Simulation summary

Sr₃Ta₄O₁₂ (Im-3, cubic) by r²SCAN+rVV10 -> density 7.73 g/cm3, energy relative to the most stable decomposition products 22 meV atom⁻¹, cohesive energy 7.14 eV per atom, Fermi-level density of states 0.18 per eV per atom
Hf₂CoCuSn₂ (P3m1, trigonal) by DFT-r2SCAN -> density 10.88 g/cm3, energy relative to the most stable decomposition products 9 meV atom⁻¹, cohesive energy 5.01 eV per atom, Fermi-level density of states 0.11 per eV per atom
Fe₂TaGa (Fm-3m, cubic) by DFT-r2SCAN -> density 11.30 g/cm3, energy relative to the most stable decomposition products 56 meV atom⁻¹, cohesive energy 5.18 eV per atom, Fermi-level density of states 0.40 per eV per atom
RuPt₃ (P4/mmm, tetragonal) by DFT-r2SCAN -> density 19.22 g/cm3, energy relative to the most stable decomposition products 3 meV atom⁻¹, cohesive energy 5.85 eV per atom, Fermi-level density of states 1.19 per eV per atom
Pb₂₄MgSn₈Te₃₂ (Cm, monoclinic), nonmagnetic calculation by r²SCAN+rVV10 -> density 7.60 g/cm3, cohesive energy 3.25 eV per atom
Co2GaGe2 (P-3m1) by DFT-PBEsol -> density 8.28 g/cm3, energy relative to the most stable decomposition products 13 meV atom⁻¹, Fermi-level density of states 0.31 per eV per atom
HfZr3BN3 (Pm-3m) by DFT-r2SCAN -> density 8.39 g/cm3, energy relative to the most stable decomposition products 46 meV atom⁻¹, cohesive energy 7.15 eV per atom, Fermi-level density of states 0.29 per eV per atom
ordered Mo₃Ge₀.₂₅Si₀.₇₅ (Pmmm, orthorhombic) by DFT-r2SCAN -> density 9.25 g/cm3, energy relative to the most stable decomposition products 0 meV atom⁻¹, cohesive energy 5.63 eV per atom, Fermi-level density of states 0.45 per eV per atom
SrLaMnTaO6 (Pc) by DFT-r2SCAN -> density 7.02 g/cm3, energy relative to the most stable decomposition products -16 meV atom⁻¹, cohesive energy 6.57 eV per atom
Sc2OsSi (P4/mmm), no spin by r²SCAN+rVV10 -> density 7.61 g/cm3, cohesive energy 6.02 eV per atom, Fermi-level density of states 0.224 per eV per atom
GdRh₃B (Pm-3m, cubic) by r²SCAN+rVV10 -> density 10.85 g/cm3, energy relative to the most stable decomposition products -47 meV atom⁻¹, cohesive energy 6.40 eV per atom, Fermi-level density of states 0.47 per eV per atom
CdPd3P16F48 (F-43m) by r²SCAN+rVV10 -> density 2.80 g/cm3, Fermi-level density of states 0.22 per eV per atom
Rb₂MnH₆ (Fm-3m, cubic) by r²SCAN+rVV10 -> density 2.57 g/cm3, energy relative to the most stable decomposition products -35 meV atom⁻¹, cohesive energy 2.35 eV per atom
ThNi₂Al₃ (P6/mmm, hexagonal) by DFT-r2SCAN -> density 7.27 g/cm3, energy relative to the most stable decomposition products -39 meV atom⁻¹, cohesive energy 5.00 eV per atom, Fermi-level density of states 0.41 per eV per atom
PdZn₃ (I4/mmm, tetragonal) by DFT-r2SCAN -> density 9.05 g/cm3, energy relative to the most stable decomposition products -11 meV atom⁻¹, cohesive energy 2.50 eV per atom, Fermi-level density of states 0.20 per eV per atom
Mg2ScSbO6 (R3) by r²SCAN+rVV10 -> density 4.74 g/cm3, energy relative to the most stable decomposition products -4 meV atom⁻¹, cohesive energy 5.58 eV per atom
InSiSe₃ (R-3, rhombohedral) by rev-vdW-DF2 -> density 5.02 g/cm3, energy relative to the most stable decomposition products -48 meV atom⁻¹
CrSbF₁₀ (P2₁/c, monoclinic) by r²SCAN+U -> density 3.60 g/cm3, energy relative to the most stable decomposition products -19 meV atom⁻¹
Fe₇PdSe₁₆ (R-3, rhombohedral) by DFT-r2SCAN -> density 7.38 g/cm3, energy relative to the most stable decomposition products 72 meV atom⁻¹, cohesive energy 3.47 eV per atom
ordered In₀.₅Al₀.₅P (P-4m2, tetragonal) by DFT-r2SCAN -> density 3.68 g/cm3, energy relative to the most stable decomposition products 14 meV atom⁻¹, cohesive energy 3.74 eV per atom
ordered Zr₀.₅Ti₀.₅Te₂ (P2/m, monoclinic) by rev-vdW-DF2 -> density 6.38 g/cm3, energy relative to the most stable decomposition products 12 meV atom⁻¹, Fermi-level density of states 0.42 per eV per atom
Zn(BF4)F (C2/c) by DFT-r2SCAN -> density 3.40 g/cm3, energy relative to the most stable decomposition products 0 meV atom⁻¹, cohesive energy 4.57 eV per atom
Sr₂₄CoIr₇O₄₈ (P-1, triclinic) by DFT-r2SCAN -> density 6.34 g/cm3, energy relative to the most stable decomposition products 8 meV atom⁻¹, cohesive energy 5.22 eV per atom
LaPO₄ (P6₂22, hexagonal) by r²SCAN+rVV10 -> density 4.01 g/cm3, energy relative to the most stable decomposition products 63 meV atom⁻¹, cohesive energy 6.47 eV per atom; vs measured: LaPO4 (monazite, P21/c): density = 5.08 g/cm³ (calculated from cell)
Th₂Ir₂Si (C2/c, monoclinic) by DFT-r2SCAN -> density 13.86 g/cm3, energy relative to the most stable decomposition products 133 meV atom⁻¹, cohesive energy 7.12 eV per atom, Fermi-level density of states 0.62 per eV per atom
Ti₂Sn (P6₃/mmc, hexagonal) by DFT-r2SCAN -> density 6.52 g/cm3, energy relative to the most stable decomposition products 13 meV atom⁻¹, cohesive energy 4.58 eV per atom
LiSrHf₇O₁₆ (P1, triclinic) by DFT-PBEsol -> density 8.64 g/cm3, energy relative to the most stable decomposition products 79 meV atom⁻¹, Fermi-level density of states 0.30 per eV per atom
LaNi₅Zn₇ (Imm2, orthorhombic) by DFT-r2SCAN -> density 8.19 g/cm3, energy relative to the most stable decomposition products 43 meV atom⁻¹, cohesive energy 3.15 eV per atom, Fermi-level density of states 0.40 per eV per atom
RaSr₁₁V₂₄O₇₂ (Pm, monoclinic) by DFT-r2SCAN -> density 4.34 g/cm3, energy relative to the most stable decomposition products 6 meV atom⁻¹, cohesive energy 5.94 eV per atom
Mn₃Al₅ (P4/mmm, tetragonal) by DFT-r2SCAN -> density 4.37 g/cm3, energy relative to the most stable decomposition products 47 meV atom⁻¹, cohesive energy 3.69 eV per atom, Fermi-level density of states 0.32 per eV per atom
YCrO₃ (Pnma, orthorhombic) by r²SCAN+rVV10 -> density 5.80 g/cm3, energy relative to the most stable decomposition products -73 meV atom⁻¹, cohesive energy 6.61 eV per atom; vs measured: density = 5.746 g/cm³ (perovskite, from unit-cell volume)
Ba₂Mg₁₆Ga (R3m, rhombohedral) by DFT-r2SCAN -> density 2.46 g/cm3, energy relative to the most stable decomposition products 28 meV atom⁻¹, cohesive energy 1.88 eV per atom, Fermi-level density of states 0.45 per eV per atom